Simulation summary

| formula | space group | system | experimental value | theory | calculated largest energy gap near the Fermi level [eV] | calculated occupied-unoccupied gap [eV] |
|---|---|---|---|---|---|---|
| RbKTiCl6 | F-43m | point defect Sn_Ti, 1 in 4 | - | WC | 2.095 | 2.095 |
| Cd4ZnTe5 | Cm | neutral Cd vacancy (site 4 of 4), 30-atom cell | Cd0.8Zn0.2Te (alloy, F-43m): optical gap = 1.57 eV (300 K, transmission cut-on energy, optical transmission) | PBEsol | 0.513 | 0.000 |
| ordered ZnGe0.5Si0.5N2 | Pc | neutral point defect Ge_Zn (site 2 of 2), 32-atom cell | - | HSE06@PBE | 2.158 | 1.923 |
| ordered Si0.5Ge2.5N4 | I-4 | neutral point defect V_Ge (site 2 of 2), 28-atom cell | - | MS2 | 0.925 | 0.677 |